ordered In₁.₅Al₀.₅O₃ (space group R3̄, rhombohedral) | DD-r2SCANH with spin-orbit coupling | calculated E_g: 4.44 eV
NaLa2TaO6 (space group P21/c) | DD-RSH-CAM with spin-orbit coupling | calculated E_g: 6.97 eV
AgIn₃As₂Se₂ (space group P4̄m2, tetragonal) | HSE06 | calculated E_g: 0.49 eV
CuGaGeTe₄ (space group I4̄, tetragonal), start: r²SCAN | GW (G₀W₀@r2SCAN) | calculated E_g: 0.81 eV
HgGaSbTe (space group R3m, rhombohedral) | HSE06 (remark: without spin-orbit coupling) | calculated E_g: 0.14 eV
Ca₄Cu₃Mn₂O₄S₄ (space group Ibam, orthorhombic) | r2SCAN | calculated E_g: 0.00 eV
calcium lead telluride CaPbTe₂ (space group I4₁/amd, tetragonal) | HSE06 | calculated E_g: 1.90 eV
sodium dysprosium chloride Na₂DyCl₅ (space group Pnma, orthorhombic) | HSE06 (remark: 4f levels left out) | calculated E_g: 6.07 eV
CuGaSiSe4 (space group I-4) | HSE06 | calculated E_g: 2.64 eV
silver chromium fluoride Ag₅Cr₂F₁₂ (space group C2/m, monoclinic) | HSE06 | calculated E_g: 1.93 eV
CuGaTeS (space group I2₁2₁2₁, orthorhombic) | HSEsol | calculated E_g: 1.36 eV
CdSbS₂Br (space group C2/m, monoclinic) | HSE06+D3 | calculated E_g: 2.35 eV